Computed values

HISS run on interstitial O in amorphous Ga-Zn oxide (Ga:Zn = 5:1), mean over sites (remark: a learned potential made the glass; not checked against measurements; a lower hop is often missed) finished: lowest single-hop barrier (charge -2, the spare oxide ion moves on) = 1.19 eV